First-principles data

GaEt3 adsorbed on θ-TaN(0001), with a full layer of NH in the places of the next N, coverage 1.12 × 10¹⁴ cm⁻², molecular state by r2SCAN+rVV10 (remark: an idealized termination) -> shortest non-bonded adsorbate Ga to surface H distance 2.82 Å